Computed values

BaSrAs in R3m by vdW-DF-cx -> E_f -0.89 eV atom⁻¹
rhombohedral Hf2Nb2C3As2 in R-3m by r2SCAN -> E_f -0.72 eV atom⁻¹
monoclinic K2LaTh5O11N in Cm by HSE06 -> E_f -3.27 eV atom⁻¹
tetragonal MnRhSb in P4/nmm by r2SCAN -> E_f -0.41 eV atom⁻¹
orthorhombic Ta8InTe in Cmcm by r²SCAN+rVV10 -> E_f 0.00 eV atom⁻¹
cubic Fr2O in Fm-3m by r²SCAN+rVV10 -> E_f -0.99 eV atom⁻¹
hexagonal CsScO2 in P63/mmc by r²SCAN+rVV10 -> E_f -2.89 eV atom⁻¹
Ti2Nb2Al4Si2C9 in P-3m1 by r2SCAN -> E_f -0.43 eV atom⁻¹
Sc5Pd4Pt5ZnSn4 in I-4 by r2SCAN -> E_f -0.97 eV atom⁻¹
Cs2Rb2BaSrTh2O8 in P2 by r2SCAN -> E_f -2.77 eV atom⁻¹
monoclinic RbCa2Th2Ti4VO16 in P21/c by r2SCAN -> E_f -3.40 eV atom⁻¹
monoclinic Cu4Mg4NiO9 in C2/m by HSE06 -> E_f -1.68 eV atom⁻¹